First-principles data

According to DFT (PBEsol), L12 lanthanum tristannide (space group Pm-3m, no. 221) (structure optimized with r2SCAN) has a specific Sharvin conductance, (001) plane of 0.783 ×10¹⁵ S/m², a specific Sharvin conductance, (110) plane of 0.766 ×10¹⁵ S/m² and a specific Sharvin conductance, (111) plane of 0.763 ×10¹⁵ S/m².
According to rev-vdW-DF2//r²SCAN+rVV10, H2S adsorption on GaN(10-10) bearing Ga–NH2 and N–H terminations, one per top atom (molecular adsorbate, areal density 1.01 nm⁻²) (remark: not checked against measurements) has an adsorption energy (negative if bound) of -0.35 eV.
According to DFT (r2SCAN), a Si dangling bond (backed by three Si, a centre of the Pb family) near the interface of SiO2 on Si0.75Ge0.25(110) strained to Si (0.9 Å into the Si0.75Ge0.25 from interface 1, total charge 0, reaction: Si• + H2 → Si-H + H) (remark: one path at one site in one model; the released atom ends up bonded, not free; the reactants have a lower arrangement; the products have a lower arrangement; the same calculation in HSE06 missed its lab check) has a ΔE_rxn of 0.16 eV.
According to hybrid DFT (HSE06), the Si interstitial in ordered In0.125Al0.875N (space group Cm, no. 8) (ordered alloy) (remark: a lower state may be missing; not converged with the cell's size; this method missed its lab check on levels) has a zero-phonon energy for hole capture at a centre of charge -1 of 3.49 eV, a lattice relaxation energy for hole capture by the -1 charge state of 0.34 eV, a mean phonon energy ħω for hole capture at q = -1 of 144 meV, a classical barrier height E_b for nonradiative h⁺ capture at q = -1 of 7.36 eV, a PL band maximum ħω_max for radiative capture of a VBM hole in charge state -1 of 3.16 eV and a PL band width W(300 K) for hole capture by the -1 state of 0.52 eV.
According to scalar-relativistic r²SCAN, the Nb + Os system (two neutral atoms in free space) (lowest electronic state found, unrestricted calculation) has a ⟨S²⟩(R = 0.35 Å) of 0.75, a ⟨S²⟩(R = 0.4 Å) of 1.19, a ⟨S²⟩(R = 0.45 Å) of 3.76, a ⟨S²⟩(R = 0.5 Å) of 3.75, a ⟨S²⟩(R = 0.6 Å) of 3.76 and a ⟨S²⟩(R = 0.7 Å) of 3.75.
According to RPA+rSE@PBEsol//r²SCAN+rVV10, H2S on pristine rutile-type TiO2(110) (molecular adsorbate, areal density 0.87 nm⁻²) (remark: this method missed its lab check; depends on the slab's thickness) has an adsorption energy (negative if bound) of -0.93 eV.
At the r²SCAN+rVV10 level, the band of the bend of PH bonded to two In and P (the lower in wavenumber of 2 such; 4 modes per cell) on InP(100)-(2×2), ending in P dimers with one H each (slab model with a cell area of 1.4 nm²) shows a harmonic freq. (intensity-weighted avg.) of 560 cm⁻¹ and a vibrational wavenumber in the harmonic approximation with hydrogen exchanged for deuterium of 413 cm⁻¹.
According to optB88-vdW//rev-vdW-DF2, the surface reaction CoI2_ads → CoI_ads + I_ads on CoAl(110), Al/Co termination (remark: this method puts whole depositions too far uphill; the program warned about an electronic state) has a ΔE of reaction with adsorbates at infinite separation of -0.15 eV.
At the RPBE//rev-vdW-DF2 level, SiOC(CF3)(CHC(CF3)(O)) on Rh(211) (remark: the same calculation in rev-vdW-DF2 missed its lab check) shows a formation energy relative to H2O(g), CH4(g), SiH4(g), HF(g) and H2(g) of 8.93 eV.
At the r²SCAN on r²SCAN+rVV10 geometries level, a C atom (in C6H16HfN2; bonded to 3 H and C; one of 2 alike) of reacted Hf(NEtMe)4 (split into C6H16HfN2 (on O and Si) and 2 × C3H8N (on Si)) on dehydrated a-SiO2 surface carrying free OH groups (1.4 per nm²) alongside strained, exposed Si atoms (θ = 0.69 nm⁻²) (remark: one small patch, and a learned potential made the glass; the surface is metastable, as it has a lower form; other products may be lower) shows a ground-state q_Bader(C) of 0.10 e, a net Bader charge of the core-ionized carbon atom, core-hole charge included of -1.11 e, a Bader electrons gained by the adsorbate upon core-hole creation (overestimates the charge transfer) of 0.11 and an initial-state ΔBE(C 1s) range across like atoms (max − min) of 0.29 eV.
According to LAK on r²SCAN geometries, an O atom (bonded to 2 Ga and 1 Zn; 2.78 Å from the defect) at an O vacancy holding two H (charge +2; as one H on metal and a hydroxyl; the missing O was bonded to 2 Ga and 1 Zn; nearest metals Ga at 1.8 Å, Ga at 1.9 Å, Zn at 2.5 Å, Zn at 3.9 Å and Ga at 3.9 Å) in amorphous InGaZnO4 (remark: such values missed their lab check; a learned potential made the glass) has a ¹⁷O quadrupolar coupling constant C_Q of 4.44 MHz.
At the DFT (r2SCAN) level, an In atom (neighbours O at 2.04, 2.06, 2.12, 2.19 and 2.43 Å; nearest metal In at 3.13 Å; 2.64 Å from the defect) at an O vacancy (charge +2; the missing O was bonded to 4 In; nearest metals In at 2.5 Å, In at 2.6 Å, In at 2.6 Å, In at 2.8 Å and In at 3.3 Å) in amorphous In2O3 (remark: not checked against measurements; a learned potential made the glass; without the cell's charged background, about 0.2 eV higher per unit of positive charge; with the core hole its sign may differ) shows an initial-state contribution to the In 1s binding energy shift from the average over In atoms in the defect-free film of 0.49 eV and an initial-state contribution to the In 1s binding energy shift, referenced to the same atom with no defect present of 0.57 eV.
According to B2GP-PLYP-D3(BJ)//ωB97X-D3(BJ), the gas-phase dissociative ionization e⁻ + Ir(C5Me5)(C2H4) → Ir(C2H4) + C5Me5⁺ + 2 e⁻ (remark: not checked against measurements) has a thermochemical threshold at 0 K of 11.11 eV.
At the r²SCAN+rVV10 level, the reaction Si-CH3 + NH3 → Si-NH2 + CH4 of one molecule with one Si-CH3 bond in carbon-doped oxide (SiCOH) with one CH3 for every three Si (amorphous Si30C10O55H30 model) (single site chosen for a low-energy product: bond length 1.83 Å, Si under attack with 3 O and 1 C neighbors, departing C with 3 H and 1 Si neighbors and angles to the bond of 109°, 112° and 113°) (remark: this method missed its lab check on reaction energies; the glass is a bond-switching model) shows a reaction energy E_rxn (w.r.t. the isolated molecule and bare glass, by-product outgassed, negative if downhill) of -0.86 eV.
According to harmonic transition-state theory on optB88-vdW//rev-vdW-DF2, the reaction CH3CO* → CH3C* + O* on Mo(321) (remark: the same calculation in rev-vdW-DF2 missed its lab check on barriers) has a decadic logarithm of the forward rate coefficient in s⁻¹ at 200 °C of 10.8, a decadic logarithm of the forward rate coefficient in s⁻¹ at 300 °C of 11.2, a decadic logarithm of the forward rate coefficient in s⁻¹ at 400 °C of 11.4 and a 300 °C reverse rate constant per site at unit coverages, log10(k/s⁻¹) of -1.6.
At the ωB97M-V//ωB97X-D3(BJ) level, the gas-phase dissociation GaMe(AsH3)⁺ → Ga(AsH3) + CH3⁺ (remark: not checked against measurements) shows a dissociation energy at 0 K of 5.30 eV.
At the r²SCAN+rVV10//rev-vdW-DF2 level, the reaction SiCl2OH* → SiClOH* + Cl* on Ru/Si-terminated CsCl-type RuSi(110) (remark: not checked against measurements) shows a ΔE of reaction with adsorbates at infinite separation of 0.50 eV.
At the r²SCAN with HSE06 band edges level, Ag on the Hf site in polar orthorhombic hafnia (space group Pca21, no. 29) (Δμ_i = 0 for all elements, relative to the elemental phases) (remark: not checked against measurements) shows an E_form (E_F at midgap) of 10.37 eV and an energetically most favorable charge state, Fermi level halfway between VBM and CBM of -3 e.
According to HSE06 on r²SCAN+rVV10 geometries, polar orthorhombic (Pca21) Hf0.25Zr0.75O2 (zero stress, single Zr24Hf8O64 SQS cell, homogeneous polarization switching with polar and spacer layers interchanged) (remark: another path to the same state is lower) has a calculated band gap E_g (at the transition state) of 6.32 eV.
At the r²SCAN on HSE06 geometries level, Al on Si's site next to Pt on Si's site in diamond cubic Si (space group Fd-3m) (charge 0, spin 1/2, about C1 symmetry, nucleus: Si with 3 Si at 2.34 to 2.36 Å and 1 Al at 2.43 Å, 6.07 Å from the atom with the most spin) shows a local spin population from Voronoi analysis of 0.046 electrons.
At the r²SCAN with semicore states level, an O atom (bonded to 2 In and 1 Ga at 1.79 to 2.12 Å) in In-Ga-Zn oxide (amorphous, 10:1:1 metal atomic ratio) (quenched sample no. 1, free of defects) (remark: such values missed their lab check; a learned potential made the glass) shows a ¹⁷O quadrupolar coupling constant C_Q of 4.94 MHz.
At the ωB97M-V/C-PCM//B3LYP-D4 level, the aqueous cleavage of the Hf-O bond of Hf(OH)3-OHf(OH)3 (a cluster model of HfO2) by F⁻ (1 further explicit water, etchant at 1 mol/L, a path on which the metal first binds the new group) (remark: this method missed its lab check; the change with temperature is unreliable; the metal has fewer neighbors than in many solids, so may react far more easily than its film; the metal may hold too few waters; with so few waters the separated reactants lie too high, so the etchant seems too reactive; ωB97M-V's barriers on metals are below measured ones; forms with a further bridge, which can be much lower, were left out) shows a log10(k_Eyring/s⁻¹) per bond at 80 °C with 1 mol/L etchant of 1.1.
According to B3LYP-D4/C-PCM with no outer waters, [Cu(C6H4N3)(H2O)4]+ (solvent: water) (square pyramidal, doublet, ligand bound by 1 ring N; ligand, in any protonation state: benzotriazole) has a Cu–N_ring bond distance of 1.948 Å, a min. Cu–water bond length of 2.002 Å and a longest Cu–water bond distance of 2.257 Å.
According to r²SCAN+rVV10, tricarbonyl(2,3-dimethylbutadiene)ruthenium adsorbed on OH-terminated wz-CoO(0001), 5.7 bridge-bonded OH per nm², a model for cobalt's native oxide (1.40 nm² periodic slab model) (remark: not checked against measurements) has a molecular ΔE_ads (negative for binding) of -0.79 eV.
At the HSE06-D3(BJ)//r²SCAN+rVV10 level, tetrakis(ethylmethylamido)hafnium adsorbed on a full inhibitor layer of acetylacetone (enol) (bound by Hacac + NH2* → C5H7O2* + NH3; 3.4 per nm²) on amorphous Si3N4 with 4.3 NH2 and 4.3 NH per nm² (1.16 nm² cell) (remark: not checked against measurements; one patch of a glass that a learned potential made; the slab has a lower form) shows a molecular ΔE_ads (negative for binding) of -0.78 eV.
According to DLPNO-CCSD(T)/CBS//B3LYP-D4 plus ωB97M-V/SMD solvation, the aqueous etch step in which OH⁻ breaks the Si-O bond of the Si(CH3)3-OSi(OH)3 cluster (a model for a silylated oxide or low-k layer) (3 additional explicit water molecules, 1 M etchant, associative mechanism) (remark: this method missed its lab check) has a ΔG_RC relative to isolated reactants (T = 25 °C) of -10.4 kJ mol⁻¹, a Gibbs energy of activation Δ‡G for TS1 measured from the isolated reactants (formation of the Si-O bond, 25 °C) of 75.8 kJ mol⁻¹, a Gibbs free energy of the intermediate (adduct) relative to the separated reactants at 25 °C of 63.4 kJ mol⁻¹, a ΔG_TS2 relative to the free reactants (Si-O breaking, T = 25 °C) of 71.8 kJ mol⁻¹ and a ΔG_PC relative to isolated reactants (T = 25 °C) of 4.5 kJ mol⁻¹.
According to PBEsol (partly with r²SCAN force constants) + T-matrix and Boltzmann transport, Sr on the Si site in 4H-silicon carbide (space group P63mc, no. 186) (4H, Si(k) site, q = -2, defect concentration 1×10²⁰ cm⁻³, T = 300 K, RTA, free-carrier scattering neglected) (remark: the same calculation in r2SCAN missed its lab check on dopants that give free carriers; the defect's scattering is probably a little low; may not be converged in the phonon mesh; from a small supercell, whose images affect the defect strongly) has a phonon frequency f_50 at 50% of the accumulated κ_ph of 4.1 THz and a cutoff phonon mean free path for 50% accumulation of κ_lat of 210 nm.
According to hybrid DFT (HSE06), interstitial Ar in alpha-NbO2 (space group I41/a) (remark: this charge state isn't settled) has a shortest Ar–O bond length, q = +2 of 2.34 Å and a shortest Ar–O bond length, q = -2 of 2.36 Å.
At the PBEsol ΔSCF on r²SCAN+rVV10 geometries level, a surface Ir atom (bonded to 9 Ir, and to I and Hf of the adsorbate; 1.2 Å below the adsorbate-free surface's top heavy atom) beside intact adsorbed HfI4 on Ir(111)-(2×2) with 0.25 ML of O in fcc sites (θ = 0.98 nm⁻²) (remark: its lab check passed, but had no case like this; partly dissociated, with a bond stretched by over 18%; at best metastable, as a reacted form is lower; a bond of the surface opens) shows an Ir 4f7/2 core-level binding energy relative to E_F (calibrated against one experimental peak) of 60.52 eV and an Ir 4f7/2 relative binding energy (substrate line set to zero) of -0.29 eV.
At the B2GP-PLYP-D3(BJ)//ωB97X-D3(BJ) level, the gas-phase ion-pair formation e⁻ + Si2H5(NiPr2) → SiH3SiH2N(CH(CH3)2)CHCH3⁺ + CH3⁻ + e⁻ (parent molecule: (diisopropylamino)disilane) (remark: not checked against measurements) shows a thermochemical threshold at 0 K of 8.35 eV.
At the rev-vdW-DF2 level, the reaction OCHNCHO* + O* → OCHNCO* + OH* on the Cu(111) surface (remark: not checked against measurements) shows a ΔE of reaction with adsorbates at infinite separation of 0.37 eV.
According to HSE06 on r²SCAN geometries, a Ga atom (neighbours O at 1.78, 1.78 and 1.86 Å; nearest metal Zn at 3.03 Å; 1.82 Å from the defect) with the most spin in its sphere at an O vacancy (charge +1; the missing O was bonded to 1 Ga and 3 Zn; nearest metals Ga at 1.8 Å, Zn at 1.9 Å, Zn at 2.1 Å, Zn at 2.6 Å and Zn at 3.3 Å) in amorphous In-Ga-Zn oxide (In:Ga:Zn = 1:3:6) (remark: a learned potential made the glass; this form is never the stable one in HSE06) has a s-like net spin within the atom's PAW radius of 0.032 electrons, a p-electron spin moment of the atom within its PAW sphere of 0.057 electrons and an on-site d spin population (PAW sphere) of 0.017 electrons.